At the r2SCAN meta-GGA level, Nb₂CuLiO₆ in R3 shows a hole mass (in the ab plane) of 3.8 m_e.
According to r2SCAN+rVV10, Ca₂SrTe₃ in Immm has a hole mass (along b) of 0.57 m_e, a hole mass (along a) of 0.64 m_e and a hole mass (along c) of 0.64 m_e.
According to r2SCAN+rVV10, C₁₀H₁₇NO₆ in P2₁ has a hole mass (along b) of 9.5 m_e and a hole mass (along a) of 13 m_e.
According to r2SCAN+rVV10, InBi₂K₃S₆ in C2/m has a hole mass (along b) of 0.84 m_e and a hole mass (along a) of 0.91 m_e.
According to r2SCAN+rVV10, BiAgSr₂S₄ in P2/m has a hole mass (along b) of 0.39 m_e, a hole mass (at 3° from [101]) of 0.68 m_e and a hole mass (at 4° from [10−1]) of 12 m_e.
According to r2SCAN+rVV10, UCu₂Ba₂Se₅ in C2/m has a hole mass (along b) of 0.64 m_e, a hole mass (at 4° from a) of 3.3 m_e and a hole mass (at 4° from the normal to the ab plane) of 39 m_e.
At the r2SCAN+rVV10 level, Cs4CdBi2 in R-3m shows a hole mass (in the ab plane) of 1.5 m_e and a hole mass (along c) of 1.7 m_e.
At the r2SCAN meta-GGA level, Cm₂MoN₄ in Fddd shows a hole mass (along c) of 0.97 m_e, a hole mass (along a) of 1.9 m_e and a hole mass (along b) of 9.3 m_e.
According to r2SCAN+rVV10, Ga₄NdNaSe₈ in Fddd has a hole mass (along a) of 0.78 m_e, a hole mass (along b) of 0.80 m_e and a hole mass (along c) of 2.2 m_e.
At the r2SCAN+rVV10 level, Zn2(O2)F4 in Cm shows a hole mass (along a) of 4.1 m_e and a hole mass (along b) of 12 m_e.
According to r2SCAN+rVV10, C₄H₁₀O₂SSn in Pnma has a hole mass (along b) of 1.6 m_e and a hole mass (along c) of 6.6 m_e.
At the r2SCAN+rVV10 level, Ag3Cl4F in Cc shows a hole mass (at 6° from c) of 1.3 m_e, a hole mass (at 6° from the normal to the bc plane) of 2.6 m_e and a hole mass (along b) of 3.2 m_e.
According to r2SCAN+rVV10, Sn₂MnBaSe₄ in Cmcm has a hole mass (along a) of 0.14 m_e, a hole mass (along b) of 0.30 m_e and a hole mass (along c) of 0.35 m_e.
At the r2SCAN+rVV10 level, C₇H₈N₂ in I4̄ shows a hole mass (along c) of 13 m_e.
According to r2SCAN+rVV10, PaHg₂AgBr₆ in P3̄m1 has a hole mass (in the ab plane) of 1.5 m_e and a hole mass (along c) of 1.9 m_e.
According to r2SCAN meta-GGA, IrMg₂H₅ in I4mm has a hole mass (in the ab plane) of 0.74 m_e and a hole mass (along c) of 0.38 m_e.